{"compound": "WSi2 (tungsten disilicide)", "space_group": "I4/mmm", "system": "substrate-free layer, 4.09 nm thick, parallel to the (110) plane, decomposed using atomic-sphere projections, conduction along [1-1-1] at 300 K, film of 18 atomic planes", "method": "r²SCAN", "share of the ballistic conductance carried by surface states (over 75% of their weight within 5 Å of the surface) [%]": 44}